rutile GeO2 (P4_2/mnm, no. 136), substitutional Rh impurity at the Ge site, charge +1, spin 1, about D2h symmetry, nucleus: O with 2 Ge at 1.89 to 1.95 Å and 1 Rh at 1.91 Å, 1.91 Å from the atom with the most spin, mean of 4 alike / r²SCAN on HSE06 geometries / ¹⁷O C_Q 5.25 MHz / site spin magnetisation (Voronoi-cell integration) 0.157 electrons
reaction H2* + Cl* → HCl* + H* on Al/Cu-terminated η2-CuAl(001) (axes b < c < a) / RPBE//rev-vdW-DF2 / activation energy E_a (reference: reactants adsorbed separately) 1.81 eV
dissociation of adsorbed CH3CH2OH into CH2CH2OH* and H* on Rh(111) bearing 1.3 hexafluoroacetylacetonate per nm², 1.57 nm² cell, hfac: hexafluoroacetylacetonate / rev-vdW-DF2 (remark: this method missed its lab check on clean surfaces' barriers) / activation energy (E_a) relative to the adsorbed reactant state 0.67 eV / reverse barrier height, E_b,rev, from products at infinite separation on the surface 0.58 eV
amorphous indium zinc oxide with an atomic In:Zn ratio of 5:1, O atom (bonded to 3 In; 3.31 Å from the defect) at an O vacancy (charge 0; the missing O was bonded to 3 In; nearest metals In at 1.6 Å, In at 1.9 Å, In at 2.1 Å, In at 3.6 Å and In at 3.6 Å) / r²SCAN (remark: such values missed their lab check; a learned potential made the glass) / ¹⁷O C_Q 4.83 MHz / quadrupolar asymmetry parameter η_Q 0.64
clean θ-TaN(0001) (Ta-terminated), ordered monolayer of the amine C4H11N (R-NH2 → RNH2*, R = butyl), grafting density 4.48 molecules/nm², 1 per simulation cell / optB88-vdW on rev-vdW-DF2 geometries (remark: not checked against measurements; the uncoated surface has a lower, rebuilt form) / energy of reaction per attached molecule starting from the unfunctionalised substrate and the gas (negative if downhill) -1.49 eV
amorphous In-Ga-Zn oxide (In:Ga:Zn = 4:1:1), Ga atom (bonded to 4 O; 3.36 Å from the defect) at an O vacancy holding two H (charge +2; as one H on metal and a hydroxyl; the missing O was bonded to 3 In and 1 Zn; nearest metals In at 2.1 Å, In at 2.3 Å, Zn at 2.3 Å, In at 2.6 Å and Ga at 3.3 Å) / r²SCAN (remark: such values missed their lab check; a learned potential made the glass; the sign means little, as η is near 1) / ⁷¹Ga quadrupolar coupling constant C_Q 17.4 MHz / quadrupolar asymmetry parameter η_Q 0.91
α-cristobalite SiO2(101) with 4.9 single silanols per nm², O atom (in C3H11AlNO3; bonded to H and O; accepting an H bond from O) of the adsorbed product of the step O-AlH2(NMe3)* + O3 → O-AlH(NMe3)(OOOH)* (earlier: AlH3(NMe3) binds at O-H and loses H as H2), coverage 0.61 per nm² / HSE06 ΔSCF on r²SCAN+rVV10 geometries (remark: not checked against measurements; the product may have lower forms; less sure, as electrons probably drifted into a level that the hole pulls down) / ΔBE(O 1s) vs. O bonded to O in O3(g) -1.14 eV
amorphous phase of In-Ga-Zn-O with 1:4:1 cation stoichiometry, O atom (bonded to 1 In and 2 Ga; 2.93 Å from the defect) at an O vacancy holding two H (charge +2; as one H on metal and a hydroxyl; the missing O was bonded to 1 In, 1 Ga and 1 Zn; nearest metals Ga at 2.0 Å, In at 2.2 Å, Zn at 2.2 Å, Ga at 3.2 Å and Ga at 3.8 Å) / r²SCAN (remark: such values missed their lab check; a learned potential made the glass) / ¹⁷O C_Q 5.85 MHz / quadrupolar asymmetry parameter η_Q 0.09
amorphous InGaZnO4 (cooled at 3 K/ps), O atom (neighbours Zn at 1.97 Å (which has 4 O), In at 2.15 Å (5 O), In at 2.18 Å (3 O), Zn at 2.27 Å (5 O); 3.51 Å from the defect) at an O vacancy holding one H (charge -1; as H on metal; the missing O was bonded to 1 In, 1 Ga and 1 Zn; nearest metals Ga at 1.6 Å, In at 1.9 Å, Zn at 1.9 Å, Ga at 3.2 Å and In at 3.5 Å) / r²SCAN ΔSCF (remark: not checked against measurements; a learned potential made the glass; metals trap two of the electrons, and in HSE06 such forms are almost never as stable as charge +1; includes a lasting rearrangement of the glass; without the cell's charged background, about 0.2 eV higher per unit of positive charge) / ΔBE(O 1s) relative to the O mean in the defect-free film -0.53 eV
non-crystalline HfO2 layer over a non-crystalline InGa3Zn2O8 underlayer, model's 2 O atoms bonded to two Hf, one In and one Zn in the amorphous HfO2 in a stack / PBEsol on HSE06 geometries (remark: atoms' shifts narrowly missed their lab check; one small model of the interface) / mean initial-state O 1s core-level shift (CLS), referenced to the average BE inside the a-HfO2 0.16 eV / lowest initial-state shift ΔE_B of the O 1s level relative to its mean in the interior of the amorphous HfO2 0.13 eV / highest initial-state O 1s CLS from the average line in the interior of the amorphous HfO2 0.19 eV
polar orthorhombic HfO2 (Pca2_1, no. 29), substitutional Zr impurity at the Hf site next to a substitutional Zr impurity at the Hf site, charge -1, spin 1/2, about C1 symmetry, nucleus: Zr with 7 O at 2.08 to 2.40 Å, part of the defect, 3.23 Å from the atom with the most spin / DD-PBE0 on HSE06 geometries (remark: hardly checked against measurements for such a metal; much of the isotropic part may be the PAW potential's error; the isotropic part is numerically unsure by about 3 MHz; the electron may be partly the host's own; the orbital term is left out, and may be large; the isotropic part lacks core polarization) / a_iso(⁹¹Zr) 54.3 MHz
non-polar orthorhombic (Pbcn) HfO2 with C on 3.12% of the anion sites and compensating vacancies on 3.12% of the O sites, stress-free, Hf32C2O60 cell / HSE06 on r²SCAN+rVV10 geometries (remark: not checked against measurements) / calculated band gap (counting any defect levels) 3.61 eV
clean Cu(111), surface Cu atom (bonded to 9 Cu, and to W of the adsorbate; 0.1 Å above the adsorbate-free surface's top heavy atom; one of 3 alike) beside the adsorbed product of the step WCl4* → WCl3* + Cl* (earlier: WCl5 dissociates at its bond to Cl), surface coverage 1.14 nm⁻² / r²SCAN on r²SCAN+rVV10 geometries (remark: the product may have lower forms) / Bader charge on Cu in the ground state 0.06 e / Bader atomic charge q(Cu) in the core-hole final state, hole charge counted 0.56 e / highest minus lowest initial-state Cu 2p3/2 core-level shift (CLS) among like atoms 0.39 eV
alpha-Al2O3 (R-3c), N on O's site next to Zn on Al's site, in its lowest form at each charge / HSE (remark: the pair may not be bound; not checked against measurements) / trace of the relaxation volume tensor for q = -2, E_F at the VBM 10.2 Å3 / relaxation volume ΔV_rel of the -2 charge state, Fermi energy at the conduction band edge -6.2 Å3 / change in formation energy per unit tensile biaxial strain in the (001) plane for charge state -2 with the Fermi level at the valence band maximum -445 meV/% / dE_f/dε for uniaxial stress ∥ [100] (ε > 0 in tension, q = -2, E_F = E_VBM, min. over orientations) -164 meV/% / max ∂E_form/∂ε for [100] uniaxial stress, tension positive, maximum taken over orientations, charge state q = -2, ε_F = VBM -148 meV/%
excess Ir atom in non-crystalline ZnSnO3, energetically preferred site of each cell, arithmetic mean over cells / HSE06 on r²SCAN geometries (remark: not checked against measurements; a learned potential made the glass; charge or spin leaves the guest in some cells; an electronic state is unsure; a charge between them is left out, as it didn't stay on the guest) / transition level ε(3+/1-) measured from the VBM 2.37 eV
single Cu atom adsorbed on Pt(111) at a biaxial strain of −1.5% / RPBE (remark: not checked against measurements) / activation energy for adatom hopping along the easiest direction 0.154 eV
hydroxylated anatase TiO2(001), with 4.7 terminal OH per nm², surface O atom (bonded to H and Ti, and to Ti of the adsorbate; donating an H bond to O; 0.2 Å below the adsorbate-free surface's top heavy atom) beside the adsorbed product of the step O-H* + TiF4 → O-TiF3* + HF, coverage 0.78 per nm² / r²SCAN ΔSCF on r²SCAN+rVV10 geometries (remark: its lab check passed, but had no case like this; the real surface's full reconstruction is left out; the product may have lower forms) / O 1s binding energy (referenced to the vacuum level of the adsorbate-free surface, calibrated to one measured line) 536.88 eV / O 1s core-level shift with respect to the substrate line 1.23 eV / initial-state contribution to the O 1s core-level shift relative to the substrate peak 0.07 eV / O 1s final-state shift vs. the substrate line 1.16 eV
4H-SiC, interstitial Si, 4H polytype, charge +1, spin 1/2, about C1 symmetry, nucleus: Si with 3 C at 1.84 to 1.86 Å and 6 Si at 2.31 to 2.36 Å, part of the defect, 2.36 Å from the atom with the most spin / DD-PBE0 on HSE06 geometries (remark: this charge is never the stable one; probably depends on the cell's size; sensitive to the k-mesh) / site spin magnetisation (Voronoi-cell integration) 0.039 electrons
Si (Fd-3m, no. 227), undissociated screw dislocation with interstitial As at its core,, Burgers vector 1/2⟨110⟩, line along ⟨110⟩, core structure: glide set, reconstructed with a double period, one defect per 15.4 Å of line / r²SCAN (remark: this method missed its lab check) / dislocation binding energy with the Fermi level at the middle of the band gap, positive if attractive, defect charge 0 in the bulk and -1 at the dislocation core 3.45 eV / binding energy to the dislocation in charge state -1 (positive = attractive) 3.58 eV
otherwise clean Ge(001)-2×1, strained by −1.5% in its plane, reaction BH2* → BH* + H* (decomposition of an adsorbed fragment; the group's H moves to a surface Ge atom that is three or more bonds from its site, and its B atom bonds to a surface Ge atom that is two bonds from its site) at the two atoms of one dimer (Ge-BH2 and Ge-H), 2.48 nm² cell / rev-vdW-DF2//r²SCAN+rVV10 (remark: r2SCAN+rVV10 missed its lab check on barriers; a state with two lone dangling bonds may have a lower, spin-polarized form; the surface rearranged as it relaxed) / reverse reaction barrier 0.99 eV
MgO (Fm-3m), Ga on Mg's site, net spin 0 μB at charge +1 and 1 μB at charge 0 / HSE (remark: one charge is never the lowest (negative U)) / transition level ε(1+/0) measured from the VBM 5.92 eV / transition level ε(1+/0) measured down from the CBM 0.62 eV
As1 B1 (F-43m, no. 216), substitutional C solute on the As site at a coherent (111) twin boundary, rotation twin, q = -1 / r²SCAN (VASP) (remark: not checked against measurements; uncertain by about 0.005 eV from the potential step across the fault) / dopant segregation energy at the site closest to the fault plane, taken from the side of the polar fault with the lower dopant energy, negative values meaning segregation is favored 0.112 eV / dopant segregation energy at the most favorable site near the fault, taken from the side of the polar fault with the lower dopant energy, negative values meaning segregation is favored 0.015 eV
Al1 Nb3 (Pm-3n, no. 223), randomly located aluminum vacancy defects (V_Al), concentration 25% on the aluminum sublattice, 6.2 per 100 sites overall / LDA on PBEsol geometries (remark: the lattice partly rebuilt itself on relaxing; not fully relaxed) / density of states at the Fermi level 1.1 states/(eV atom)
near-interface V_As–N defect at Al2O3 on the cation-terminated In0.5Ga0.5As(001) surface, 2.0 Å into the In0.5Ga0.5As from interface 1, its upper cation-terminated (001) face against Al2O3 / HSE (remark: one site in one model; shallow levels aren't counted) / stable charge from the valence band maximum to the conduction band minimum of In0.5Ga0.5As 0.00 e
the gas-phase protolysis Ti(CH3)(NH2)Cl2 + NH3 → Ti(CH3)(NH2)2Cl + HCl / transition-state theory with Eckart tunneling on CCSD(T)//ωB97X-D3(BJ) (remark: the same calculation in ωB97M-V missed its lab check on rates; its basis overbinds saddles with such heavy atoms, so the barrier is probably too low) / log₁₀ of the rate coefficient in cm³ molecule⁻¹ s⁻¹ at 100 °C in the high-pressure limit -23.3 / log₁₀ of the rate coefficient in cm³ molecule⁻¹ s⁻¹ at 200 °C in the high-pressure limit -21.2 / log₁₀ of the rate coefficient in cm³ molecule⁻¹ s⁻¹ at 300 °C in the high-pressure limit -19.8 / log₁₀ of the rate coefficient in cm³ molecule⁻¹ s⁻¹ at 400 °C in the high-pressure limit -18.8
amorphous phase of In-Ga-Zn-O with 1:3:6 cation stoichiometry, Ga atom (bonded to 4 O; 3.61 Å from the defect) at interstitial H (charge +1; as a hydroxyl; nearest metals Ga at 2.5 Å, Zn at 2.6 Å, In at 3.0 Å, Zn at 3.0 Å and Zn at 3.1 Å) / LAK on r²SCAN geometries (remark: such values missed their lab check; a learned potential made the glass) / ⁷¹Ga quadrupolar coupling constant C_Q 18.1 MHz
the gas-phase dissociative electron attachment e⁻ + TeCl(OtBu) → TeCl + OtBu⁻ / CCSD(T)//ωB97X-D3(BJ) (remark: not checked against measurements) / thermochemical threshold E_th(0 K) 0.53 eV
amorphous-phase Ga2O3, Ga atom (bonded to 5 O at 1.88 to 2.00 Å) (the higher in coupling of 2 such), pristine, quenched model 5 / r²SCAN (remark: such values missed their lab check; a learned potential made the glass; the sign means little, as η is near 1) / ⁷¹Ga quadrupolar coupling constant C_Q 20.7 MHz / quadrupolar asymmetry parameter η_Q 0.97
the reaction Ni(dmap)2* + H* → Ni(dmap)* + Hdmap* on Ni/Si-terminated NiSi(010) (axes b < a < c), Hdmap: 1-dimethylamino-2-propanol, dmap: 1-dimethylamino-2-propoxide / harmonic transition-state theory on optB88-vdW//rev-vdW-DF2 (remark: the same calculation in rev-vdW-DF2 missed its lab check on barriers; the surface itself rearranges; the path's real top is probably higher; only an estimate, as no saddle converged) / log10 of the forward rate constant in site⁻¹ s⁻¹ at 200 °C and unit coverages 2.3 / log10 of the forward rate constant in site⁻¹ s⁻¹ at 300 °C and unit coverages 3.9 / log10 of the forward rate constant in site⁻¹ s⁻¹ at 400 °C and unit coverages 5.1 / common logarithm of the rate constant of the back reaction in s⁻¹ per site, at 300 °C and unit coverages -0.4
alpha-GaN, substitutional Ru impurity at the Ga site, charge -1, spin 2, about Cs symmetry, nucleus: N with 3 Ga at 1.89 to 1.91 Å and 1 Ru at 2.16 Å, 2.16 Å from the atom with the most spin / HSE (remark: the ground state is unsure) / N_p↑ − N_p↓ in the atom's PAW sphere 0.077 electrons
rhombohedral perovskite LaAlO3, substitutional vanadium impurity at the Al site, total spin moment of 1 μB in the +1 charge state and 2 μB in the 0 charge state / r²SCAN (remark: such energies were too low in their lab check) / vertical PL energy, conduction band electron captured by the defect at q = +1 1.19 eV / vertical defect-to-conduction-band transition energy, initial charge 0 3.01 eV / E_em for hole capture at q = 0 (vertical, if radiative) 1.38 eV / vertical optical ionization energy, hole to the valence band, initial charge state +1 3.20 eV
gaseous Pt(PF3)4, 10 Pa in 100 Pa of N2 / unimolecular rate theory on CCSD(T)//PBE0-D3(BJ) (remark: the same calculation in ωB97M-V missed its lab check on main-group rates) / log k upper limit (base 10, k in s⁻¹) for total one-step unimolecular decomposition at 100 °C 4.7